DFT results

According to PBEsol, Rb$_2$NaCdF$_6$ (Fm$\bar{3}$m) has a modulus of rigidity (Hill average) of 17.70 GPa, a Young's modulus (Voigt–Reuss–Hill average) of 46.03 GPa, an elastic modulus C$_{11}$ of 70.82 GPa, an elastic modulus C$_{12}$ of 22.24 GPa, an elastic modulus C$_{44}$ of 14.29 GPa and a Poisson's ratio (Voigt–Reuss–Hill average) of 0.300. At the PET-OMat-S (machine-learned potential) level, In$_2$Ga$_3$AsSb$_4$ (Imm2) shows a modulus of rigidity (Hill average) of 23.48 GPa, a Young's modulus (Voigt–Reuss–Hill average) of 59.41 GPa, a Poisson's ratio (Voigt–Reuss–Hill average) of 0.265, an empirical Vickers hardness estimate of 3.546 GPa, a polycrystalline longitudinal sound velocity of 3.714 km/s and a v$_t$ (polycrystal) of 2.100 km/s. At the r2SCAN+rVV10 level, MgGa$_2$O$_4$ (Cmcm) shows an E$_f$ of -2.3 eV atom⁻¹. At the PET-OMat-S (machine-learned potential) level, MgCd$_2$S$_3$ (Immm) (under +1.5% shear between [010] and [001]) shows a strain energy per atom of 0.507 meV atom⁻¹ and a shear stress τ of 0.538 GPa. At the SevenNet-0 (machine-learned potential) level, Sc$_4$PAsBi$_2$ (P2/m) (under +1.8% shear between [010] and [001]) (remark: without LO-TO splitting) shows a highest Γ-point phonon frequency of 297 cm-1. At the optB86b-vdW level, As2Se3 (P-3m1) (+0.8% biaxial strain in the (0001) plane) shows a minimum optical phonon frequency ω$_{min}$ at the Γ point (imaginary modes negative) of 65.12 cm-1. According to HSE06, NiCu$_4$ (I4/m) (-1.2% (001) biaxial strain) has a minimum optical phonon frequency ω$_{min}$ at the Γ point (imaginary modes negative) of 158.3 cm-1. According to PET-MAD-S 1.6 (machine-learned potential), VRu2Zn (P4/mmm) (-0.5% uniaxial strain along [110]) has a minimum optical phonon frequency ω$_{min}$ at the Γ point (imaginary modes negative) of 123.1 cm-1.